Calculated properties

r2SCAN+rVV10 run on B2SO6 (space group P21/c), (001) surface finished: γ_surf = 0.2 J/m2
r2SCAN+U run on Al2NiO4 (space group Pnma) finished: cell volume per atom = 10 Å^3/atom
G₀W₀@r2SCAN, before the exciton run on AsS2 (space group P21) finished: calculated Eg (G0W0, no excitonic correction) = 2.36 eV
HSE06, as a correction to r2SCAN+rVV10 run on GaSn3I5BrCl3 (space group P-3), (0001) surface finished: IP (HSE06) = 7.50 eV
DFT (r2SCAN) run on BaBeGeO4 (space group P63) finished: density ρ = 4.85 g/cm³, signed distance to the hull of all other phases (positive above) = 1 meV per atom, cohesive energy of the solid = 5.62 eV/atom
DFT (r2SCAN) run on B8Ga2Hf5 (space group P-6m2) finished: density ρ = 10.45 g/cm³, signed distance to the hull of all other phases (positive above) = 61 meV per atom, cohesive energy of the solid = 6.70 eV/atom, electronic density of states at the Fermi level N(EF) = 0.24 per eV per atom
DFT-PBEsol run on C2PtTi3 (space group P63/mmc) finished: K0 = 226 GPa
DFT (r2SCAN) run on W2FeNiB2 (space group Pmn21), (120) surface finished: WF = 5.0 eV
DFT (r2SCAN) run on KCaAu2As2 (space group P-3m1) finished: cell volume per atom = 25 Å^3/atom
DFT (r2SCAN) run on YCo3Ga2 (space group Cmmm) finished: maximum local magnetic moment = 1.80 μB, saturation magnetic polarisation Js = 0.00 T, abs(P(EF)) = 0.00 %, ferromagnetic stabilization energy relative to the lowest competing magnetic order = -18 meV per magnetic atom
DFT (r2SCAN) run on CHfN5Ti5 (space group P3m1), no spin finished: cell volume per atom = 10 Å^3/atom
DFT (r2SCAN) run on Hf4O16PbZr3 (001) surface (space group P1) finished: γ_surf = 1.4 J/m2
DFT (r2SCAN) run on Pd2ScTi (space group Fm-3m) finished: cell volume per atom = 17 Å^3/atom
r2SCAN, quasi-harmonic to first order run on Al3Li (space group P63/mmc) finished: direction-averaged linear expansion coefficient αL(300 K) computed with the r2SCAN functional = 19.7 ×10⁻⁶ K⁻¹, average Grüneisen parameter at 300 K (r2SCAN) = 1.63, thermal pressure coefficient αK_T at 300 K calculated with r²SCAN = 3.75 MPa/K
DFT (r2SCAN) run on N8Si5Sr2 (space group Pnma) finished: formation energy from the elements = -1.4 eV/atom
r2SCAN+U run on Bi2Mg8O11 (space group P21) finished: formation energy from the elements = -2.6 eV/atom